tetragonal CuAlGeTe4 [I-4]; r2SCAN+rVV10; net spin moment: 0.00 μB per atom
ZnAl2Ir2O7 [R3m]; DFT (r2SCAN); calculated minimum direct energy gap: 1.99 eV